Task: estimate the revPBE result for ordered Cd₀.₂Mg₀.₈S (R3m).
Answer: mean electron effective mass 0.26 m_e

Q: What does DFT-LDA give for Cs2GeSe3 (C2/m)?
A: The mean electron effective mass is 1.13 m_e.

Q: What does DFT (PBEsol) give for an atomically thin sheet of CrOBr (in-plane ε_xx = ε_yy = -1.5%)?
A: The mean electron effective mass is 0.88 m_e.

Task: estimate the DFT (PBEsol) result for SrPbSn₂O₆ (I4̄2m).
Answer: mean electron effective mass 0.43 m_e

Task: estimate the r2SCAN+D3(BJ) result for AlN ((101̄0)-plane biaxial strain: -2.4%).
Answer: mean electron effective mass 0.32 m_e

Task: estimate the DFT (PBEsol) result for BaB₂S₄ (Cc) ((100)-plane biaxial strain: +2.4%) (remark: doubtful: the k-points may have missed a band edge, or a crossing of bands).
Answer: mean electron effective mass 1.07 m_e

Q: What does PBE+D3(BJ) give for In₂Ga₂SSe₃ (P3m1) ((0001) in-plane biaxial strain of -3%, no out-of-plane cell relaxation)?
A: The mean electron effective mass is 0.13 m_e.

Task: estimate the PBE+D3 result for ordered AlP₀.₆As₀.₄ (I4̄m2) (remark: doubtful).
Answer: mean electron effective mass 0.38 m_e